DFT results

- Fm-3m Au(100) on P213 RuSi(100): r²SCAN+rVV10 (remark: this method failed a lab check: work of separation) work of separation (WoS) 2.72 J/m2
- Lu on InP(110): DFT-r2SCAN interfacial energy σ -4.01 J/m2
- Ia-3 Mg3P2(100) on I-42m Cu2ZnGeS4(001): r²SCAN+rVV10 with HSE06 band edges barrier height for holes going from Mg3P2 to Cu2ZnGeS4 -0.44 eV, barrier height for electrons going from Cu2ZnGeS4 to Mg3P2 0.13 eV
- tetragonal TaAs (001) contact to tetragonal CaO2 (001): r²SCAN+rVV10 with HSE06 band edges (remark: this method failed a lab check: a barrier's change between two metals on one substrate) barrier height ΦBn 4.12 eV, barrier height ΦBp 0.99 eV
- F-43m AlAs(111)A on F-43m GaAs(111)B, fit 3: r²SCAN+rVV10 with HSE06 band edges (remark: not checked against measurements) barrier height for holes going from AlAs to GaAs -0.65 eV, barrier height for electrons going from GaAs to AlAs 0.03 eV [experimental value: the interface of AlAs with GaAs: valence band offset 0.4 eV (in size, (110) face, GaAs grown on AlAs, approximate, XPS); the interface of GaAs with AlAs: conduction band offset 0.29 eV (AlAs's edge is the higher, 300 K)]
- Mg substituting for Al, Ga or In at the In0.5Al0.5P/In0.5Ga0.5P(001) interface, at a coverage of 0.78 × 10¹⁴ atoms cm⁻²: DFT-r2SCAN E_seg (relative to bulk In0.5Ga0.5P) 0.04 eV, E_seg (relative to bulk In0.5Al0.5P) -0.13 eV
- Mo (100)/1L-PtTe2 contact: r²SCAN+rVV10 with HSE06 band edges (remark: the sheet didn't stay whole; this method failed a lab check: a barrier's change between two contacts, against spectra) barrier height ΦBn 1.189 eV, barrier height ΦBp -0.538 eV
- a-ZrO2 covered by largely disordered ReSc, interfacial oxygen 2 nm⁻²: DFT-r2SCAN (remark: a learned potential made the glass) vacuum work function of the separated metal slab 3.328 eV, rigid work of separation 5.114 J/m2
- cubic YB12 (100)/monoclinic Ca3WO6 (010) stack: r²SCAN+rVV10 shortest film–substrate distance 1.37 angstrom, interface dipole potential 2.15 eV
- interface between TiN (001) and TiSi-terminated Mn5Si3-structured Ti5Si3 (0001): r²SCAN+rVV10 interfacial cleavage energy 2.07 J/m2, work of adhesion (capped at twice the metal surface energy) 2.07 J/m2, wetting angle 81 degrees, interlayer distance at the interface 1.80 angstrom
- rhombohedral Ga2O3 (0001)/cubic Ni (111) stack: r²SCAN+rVV10 (remark: this method missed its lab check) film's through-thickness static dielectric constant κ 17.8
- R-3m Bi(01-12) on I4/mmm Ba2ZrO4(001): r²SCAN+rVV10 shortest film–substrate distance 2.26 angstrom, interface dipole potential 1.63 eV
- monolayer BiOBr on Sb(0001): r²SCAN+rVV10 with HSE06 band edges (remark: this method failed a lab check: a barrier's change between two contacts, against spectra) barrier height ΦBp 3.249 eV
- Si1−xGex (x = 0.875)/Ge heterojunction (substrate: Ge(110)): HSE06 with spin–orbit coupling barrier height for electrons going from Si0.125Ge0.875 to Ge 0.038 eV, barrier height for holes going from Si0.125Ge0.875 to Ge -0.088 eV, calculated band gap Eg of Si0.125Ge0.875 0.767 eV, calculated band gap Eg of Ge 0.716 eV
- Fm-3m LaSe(100) on Pm-3m KMgH3(110): r²SCAN+rVV10 with HSE06 band edges (remark: this method failed a lab check: a barrier's change between two metals on one substrate) barrier height ΦBn 0.25 eV, barrier height ΦBp 3.36 eV
- Ti2Ga3 on InGaAs2(001): DFT-r2SCAN interfacial energy σ 0.47 J/m2